First-principles data

Calculations on the exchange reaction In(CH3)3(g) + AlH(CH3)2(g) → InH(CH3)2(g) + Al(CH3)3(g) with ωB97X-D3(BJ) yield an In–C bond distance (reacting bond, first reactant) of 2.15 Å, a MBO of the reacting In–C bond in reactant 1 of 1.03, a Hirshfeld partial charge on the In atom of the first reactant of 0.60 e, a separation between the Al and H atoms of the second reactant's reacting bond of 1.59 Å, a Mayer's bond order for the reacting aluminum-hydrogen bond in the second-listed reactant of 0.94 and a q_Hirshfeld(Al) in reactant 2 of 0.55 e. With r²SCAN+rVV10//rev-vdW-DF2, we obtain for CH2NH(a) → CHNH(a) + H(a) on the Si-terminated (10-12) face of NbSi2 (remark: the same calculation in rev-vdW-DF2 missed its lab check) an activation energy from the adsorbed reactant of 0.69 eV and an ETS − E(gas-phase reactant) of -1.40 eV.